formula; space group; functional; result
Ba2Cd3In; Cm; DFT-r2SCAN; "plasma frequency 2.74 eV; rms Fermi velocity 3.96 ×10⁵ m/s; resistivity times mean free path 31.5 ×10⁻¹⁶ Ω m²; lowest plasma frequency 2.23 eV; highest plasma frequency 3.07 eV; resistivity times mean free path along best axis 25.1 ×10⁻¹⁶ Ω m²"
yttrium iridium germanide Y2Ir3Ge5; Ibam; DFT-r2SCAN; formation energy -0.78 eV per atom
nickel vanadium selenide NiVSe4; Cm; r2SCAN+rVV10; "plasma frequency 2.41 eV; rms Fermi velocity 3.36 ×10⁵ m/s; resistivity times mean free path 31.4 ×10⁻¹⁶ Ω m²; lowest plasma frequency 1.92 eV; highest plasma frequency 2.64 eV; resistivity times mean free path along best axis 24.3 ×10⁻¹⁶ Ω m²"
intermetallic Ca2LaCu9; R-3m; DFT-r2SCAN; "absorption of a small sphere in water (400 to 700 nm) 26 μm²/μm³; absorption of a small sphere in water (700 to 1350 nm) 3.8 μm²/μm³"
BaLaCuSi3; Fmmm; DFT-r2SCAN; "field gradient Vzz (Ba) 7.38 ×10²¹ V/m²; field gradient's asymmetry (Ba) 0.43; quadrupole coupling size (Ba) 42.1 MHz; highest NQR line (Ba) 21.7 MHz; field gradient Vzz (La) 1.65 ×10²¹ V/m²; field gradient's asymmetry (La) 0.96"
nickel germanide (NiGe); C2/m; DFT-r2SCAN; "elastic constant (C11) 215 GPa; elastic constant (C12) 103 GPa; elastic constant (C13) 97.2 GPa; elastic constant (C22) 278 GPa; elastic constant (C23) 117 GPa; elastic constant (C33) 265 GPa"
lanthanum bismuth telluride La4BiTe7; P-4m2; r2SCAN+rVV10; "colour CIELAB (L*) 60; colour CIELAB (a*) 0.00; colour CIELAB (b*) -8; colour CIELAB (C*) 8"
intermetallic Hf2VPt9; P4/mmm; DFT-r2SCAN; "magnetisation 0.10 T; spin polarisation at Fermi level 36 %"